Computed values

a shorted capacitor of polar (Pca21) ZrO2 (001) between Ti-ended TiN(111) electrodes, 8 cation planes thick, rock-salt TiN strained to fit the film, abrupt single-domain model, polarization counted from cubic fluorite, polarized from bottom to top, with one O moved from the film's outermost layer into the electrode at the top interface, one per 80 Å², neutral cell | r²SCAN+rVV10 (remark: not checked against measurements; an electrode reconstructed; the defect may be spread over several sites) | minimum vacancy–zirconium separation after structural relaxation: 1.90 Å | minimum vacancy–oxygen separation after structural relaxation: 2.27 Å | minimum vacancy–nitrogen separation after structural relaxation: 2.47 Å | equilibrium distance from the moved O to the nearest Ti: 2.15 Å | distance from the moved O to the nearest O (after relaxation): 2.94 Å | equilibrium distance from the moved O to the nearest N: 2.93 Å